According to r2SCAN meta-GGA, Mn2ThB2 (space group I4/mmm, #139) has a magnetic moment of 0.77 μB/atom.

At the HSEsol level, Bi2KBr7 (space group P-1, #2) shows a volume of 38.5 Å³/atom.